Calculated properties

Q: What does RPBE//r2SCAN+rVV10 give for an inhibitor layer of trichloro(propyl)silane (bound by Si(nPr)Cl3 → SiC3H7Cl2* + Cl*) on pristine TiN(100) (1.78 nm² supercell) (remark: r2SCAN+rVV10 missed its lab check on layers' densities and losses; its electronic state is in doubt)?
A: The maximum coverage before sites run out or added molecules gain over 0.7 eV less than the first is 1.7 molecules per nm².

Task: estimate the transition-state theory on optB88-vdW//r2SCAN+rVV10 result for butylsilane adsorbed on OH-terminated amorphous HfO₂ (6.7 OH nm⁻²) (1.19 nm² supercell) (remark: not checked against measurements; one patch of a glass that a learned potential made).
Answer: Ea(molecular desorption, 250 °C) in the Arrhenius rate law 0.85 eV, 150 °C rate constant for desorption as the intact molecule, as log10(k/s⁻¹) 7.1, 250 °C rate constant for desorption as the intact molecule, as log10(k/s⁻¹) 9.0, 350 °C rate constant for desorption as the intact molecule, as log10(k/s⁻¹) 10.3 and 450 °C rate constant for desorption as the intact molecule, as log10(k/s⁻¹) 11.3